Computed values

monolayer Ga$_2$Te$_3$ in the α-In$_2$Se$_3$ structure, in a form with sixfold metals and the middle anion centred (AbCaB), on the polar form's lattice / DFT (PBEsol) (remark: not checked against measurements; the gap closes away from the polar form, so it's sensitive to the k-mesh; the polar form is unstable) / total energy referenced to the polar state: 248.49 meV per 5-atom cell
ordered Ga$_{0.75}$Al$_{0.25}$P (P$\bar{4}$3m), point defect As$_\text{Al}$, an ordered alloy / HSE06 hybrid DFT / zero-phonon energy for electron capture at a centre of charge +2: 1.35 eV / E$_{rel}$ (e⁻ capture at q = +2): 0.23 eV / avg. phonon energy (e⁻ capture at q = +2): 40 meV / lower limit on the Huang–Rhys factor for electron capture by a center of charge +2: 5.7 / classical energy barrier to non-radiative electron capture by the defect in charge state +2: 1.38 eV / E$_{em}$ (radiative e⁻ capture, initial charge +2): 1.12 eV
Ta2C (P-3m1), Sn migration by the vacancy mechanism, on Ta's site, paired with a vacancy of Ta / PBEsol on r2SCAN geometries (remark: the same calculation in r2SCAN missed its lab check) / E$_a$ for diffusion at constant c$_v$: 3.06 eV
unsupported (110) nanosheet of 4 cation layers taken from the Pbcn polymorph of GeO$_2$ (isostructural with α-PbO$_2$), indexed on a 4.3 × 5.3 × 4.8 Å cell, with 2 H2O taken up on each face per 33 Å² cell / one-shot HSE06 on r2SCAN+rVV10 orbitals and geometries (remark: this method missed its lab check; sensitive to the arrangement of H; the k-mesh can miss a band edge) / E$_{vac}$ − E$_{VBM}$(bulk) averaged over both surfaces: 8.61 eV
Co on Ru(0001)-supported pseudomorphic bilayer Cu (one adatom) / r2SCAN+rVV10 (remark: not checked against measurements; the added element's arrangement is assumed) / activation energy for adatom hopping along the easiest direction: 0.077 eV / activation energy for adatom exchange with a surface atom: 0.394 eV
reconstructed clean m-HfO$_2$(001) surface, subsequently with O exchanged for 2 Cl (5.7 per nm²), recoil ejection of HfCl4 from the surface, kick along the outward normal to the group HfCl4 as a whole with ligands that it shared with its neighbours, which has 2 Hf-O and 3 Cl-Hf bonds to the surface and whose Hf lies 2.26 Å below the highest atom, 1.06 nm² cell at 0 K, one trajectory after a recoil of 6.713 eV / r2SCAN molecular dynamics (remark: may be off, as the trajectory didn't conserve energy well) / vertical displacement of HfCl$_4$ at 29.04 fs: 0.55 Å / vertical displacement of HfCl$_4$ at 62.04 fs: 1.03 Å / vertical displacement of HfCl$_4$ at 110.04 fs: 1.52 Å / vertical displacement of HfCl$_4$ at 188.04 fs: 2.01 Å / vertical displacement of HfCl$_4$ at 566.03 fs: 2.51 Å / vertical displacement of HfCl$_4$ at 707.02 fs: 3.00 Å
disilicon dinitride oxide (Cmc2$_1$), B$_\text{Si}$-O$_\text{N}$ pair, charge +1, spin 1/2, about C1 symmetry, nucleus: N with 3 Si at 1.70 to 1.75 Å, 2.72 Å from the atom with the most spin / HSE06 hybrid DFT / ¹⁴N HFC principal value A$_{ii}$ (lowest in magnitude): 2.12 MHz / principal component of A(¹⁴N) with the second-largest magnitude: 2.24 MHz / A(¹⁴N) principal value (largest in magnitude): 10.9 MHz / core contribution to A$_{iso}$(¹⁴N): -2.74 MHz
N_Si in the vicinity of the SiO$_2$/Si(001) interface, 1.5 Å into the Si from interface 2, at a site bonded to 2 O + 2 Si / r2SCAN meta-GGA (remark: one site in one model; one charge is only metastable; a nearby site is lower; a lower state of another sort isn't counted; includes a wider rearrangement of the stack; its rebonding leaves an atom further out short of a bond; the same calculation in HSE06 missed its lab check) / (-1/-2) charge transition level above the Si VBM: 3.53 eV / (-1/-3) charge transition level above the Si VBM: 2.35 eV